Sb ad-cluster of 3 atoms on Ti(0001) (most stable horizontal arrangement) was studied in PBEsol (remark: the program warned about an electronic state; the slab's magnetism may be an artefact), where its r_min(Sb-Sb) within the cluster equals 3.26 Å, its minimum distance to surface Ti atoms equals 2.68 Å, its μ_spin(cluster), Hirshfeld equals 0.0 Bohr magnetons and its adhesion energy relative to the free cluster frozen in its supported geometry (positive = bound) equals 10.34 eV.
Within r²SCAN, hydrogen interstitial (H_i) in amorphous Ga-Zn oxide with Ga:Zn = 1:1 (structure 7, 162 atoms per cell) (remark: a learned potential made the glass; not checked against measurements) is found to have an average relative energy across all O sites, with the most stable configuration found as zero, charge +1 of 0.84 eV and a standard deviation of the energy over all O sites, charge +1 of 0.35 eV.